Crystal & Symmetry & System & Method & Remark & Result \\
\hline
ligand detachment step from RuO(hfac)* to RuO* + hfac* at the Ru(0001) surface & - & hfac: hexafluoroacetylacetonate & optB88-vdW//rev-vdW-DF2 & this method puts whole depositions too far uphill & energy of reaction with all species adsorbed separately 0.12 eV \\
single interstitial Cu atom in a-Si₄O₅N₂ & - & q = 0 e, averaged over the simulation cells & DFT-r2SCAN & not checked against measurements; a learned potential made the glass; charge or spin leaves the guest in some cells; a lower path may be missing & effective migration barrier over 10 Å, measured from the lowest site 2.42 eV \\
hydroxylated anatase TiO2(001), with 4.7 terminal OH per nm² & - & Ti atom (in Cl2Ti; bonded to 2 Cl, and to 2 O of the surface) of the adsorbed product of the step O-H* + O-TiCl3* → (O)2TiCl2* + HCl (earlier: TiCl4 binds at O-H and loses Cl as HCl), coverage 0.78 per nm² & PBEsol ΔSCF on r²SCAN+rVV10 geometries & its lab check passed, but had no case like this; the real surface's full reconstruction is left out; the product may have lower forms; less sure for a transition metal in a compound & XPS chemical shift of Ti 2p3/2 from the substrate component -0.31 eV \\
elementary step *SiCl₃OC(CH₃)(CHC(CH₃)(O)) → *acac + *SiCl₃ over PtSi(011) (Si-terminated, cell with b < a < c) & - & acac: acetylacetonate & optB88-vdW//rev-vdW-DF2 & not checked against measurements; a lower, chelated state may have been missed & energy of reaction with all species adsorbed separately -0.05 eV \\
Al-doped rutile TiO₂ with 2 Al replacing Ti and 1 O vacancy per 16 formula units & - & lowest arrangement found, (110) film at -2% biaxial strain, space group Fmm2, the ideal rutile cell's axes a ≤ b, single domain at 0 K and fixed strain & DFT-PBEsol & the same calculation in r2SCAN+rVV10 missed its lab check; the rutile cell can't hold a distortion that may lower it; for one orientation of the dopants; undoped rutile TiO2 comes out much too soft & average total (electronic + ionic) dielectric constant 67.8; total (electronic + ionic) out-of-plane dielectric constant 36.3; static dielectric constant along a 36.4; static relative permittivity along the b axis 36.4; static k value in the c direction 131 \\
aqueous cleavage of the Si-O bond of Si(OH)2F-OSiH3 (a cluster model of SiO2) by water (helped by acetic acid) & - & extra explicit waters: 3, etchant: 1 M, mechanism: associative & ωB97M-V/SMD//B3LYP-D4 & this method missed its lab check & ΔE_elec of the reactant complex vs. separated reactants -52.4 kJ/mol; electronic energy of TS1 (Si–O bond formation) relative to the isolated reactants -27.2 kJ/mol; E_el(INT1, adduct) − E_el(separated reactants) -39.5 kJ/mol; electronic energy of the second transition state (2 hydrogen transfers) with respect to the isolated reactants -11.5 kJ/mol; electronic energy of the adduct intermediate IM2 with respect to the separated reactants -21.4 kJ/mol; TS3 electronic energy (H transfer, vs. free reactants) -13.7 kJ/mol \\
intermetallic RuAl & Pm-3m, No. 221 & stretched equally in all directions within (110), thickness unconstrained & DFT-r2SCAN & run without spin, though a magnetic state lies lower at the highest stress; past the first instability in r2SCAN & Ru-Al bond length (most elongated bond) under a biaxial strain of 8% 2.788 Å; Ru-Al bond length (most elongated bond) under a biaxial strain of 10% 2.840 Å; Ru-Al bond length (most elongated bond) under a biaxial strain of 11.1% 2.868 Å; Ru-Al bond length (most elongated bond) under a biaxial strain of 12% 2.891 Å; Ru-Al bond length (most elongated bond) under a biaxial strain of 13% 2.917 Å; Ru-Al bond length (most elongated bond) under a biaxial strain of 14% 2.943 Å \\
indium zinc oxide (amorphous, 1 In per 1 Zn) & - & O atom (bonded to 3 In at 2.03 to 2.17 Å), quenched, defect-free, sample ID 1 & r²SCAN with semicore states & such values missed their lab check; a learned potential made the glass & ¹⁷O quadrupolar coupling constant C_Q 6.14 MHz \\